{"compound": "Rb2PdF3Cl", "space_group": "Amm2", "method": "SevenNet-0 (machine-learned potential)", "remark": "without LO-TO splitting", "maximum zone-center phonon frequency (no LO-TO splitting) [cm⁻¹]": 503}
{"compound": "Fe2Co5Ni", "space_group": "I4/mmm", "method": "r2SCAN", "remark": "without LO-TO splitting", "maximum zone-center phonon frequency (no LO-TO splitting) [cm⁻¹]": 314}
{"compound": "Sc3BiO", "space_group": "Pm-3m", "method": "MACE-MPA-0 (machine-learned potential)", "remark": "without LO-TO splitting", "maximum zone-center phonon frequency (no LO-TO splitting) [cm⁻¹]": 326}
{"compound": "MgTiH₆", "space_group": "R3̄, #148", "method": "WC", "remark": "without LO-TO splitting", "maximum zone-center phonon frequency (no LO-TO splitting) [cm⁻¹]": 1666}